The reaction PH3(g) + Cl* → PH2* + HCl(g) (exchange with a surface group; the two bonds swap partners) at a surface Ge atom next to Si on Si(001)-(2×1)-Cl surface (surface cell area 2.36 nm²) was studied in HSE06-D3(BJ)//r2SCAN+rVV10 (remark: not checked against measurements), where its forward reaction barrier from the adsorbed state equals 0.62 eV, its ΔE‡ measured from the infinitely separated reactants equals 0.44 eV and its barrier for the back reaction out of an intermediate equals 0.37 eV.

Within rev-vdW-DF2, the band of the O-H stretch of OH bonded to Hf (the highest in wavenumber of 3 such; one mode per cell) at the reacting site before the step Hf-O-H* + SiH3(NiPr2) → Hf-O-SiH3* + HNiPr2 (earlier: HfCl4 binds at O-H and loses Cl as HCl, then H2O replaces the grafted group's Cl with OH, releasing HCl (three times)) on low-cristobalite SiO2(101) (single-silanol coverage: 4.9 nm⁻²) (1.6 nm² supercell) is found to have a mean length of the bonds involved in the stretch of 0.964 Å.